Simulation summary

1. rock-salt EuTe (space group Fm3̄m): r²SCAN+U mean Eu spin moment together with the spin it induces in its surroundings 6.98 Bohr magnetons
2. tetragonal SrFe₂AsP (space group I4mm): r²SCAN mean Fe spin moment together with the spin it induces in its surroundings 2.82 Bohr magnetons